Computed values

crystal	case	method	remark	shortest O-Ti bond distance [Å]	maximum bond distance r_max(O–Ti) [Å]	oxygen–silicon bond distance to the adsorbate [Å]
clean rutile-TiO2(110) slab	surface O atom (bonded to 2 Ti, and to Si of the adsorbate; 0.1 Å above the adsorbate-free surface's top heavy atom) beside the adsorbed product of the step SiH3(NiPr2) → SiH3* + NiPr2*, surface concentration Γ = 0.87 nm⁻²	r²SCAN+rVV10	the product may have lower forms	2.07	2.08	1.64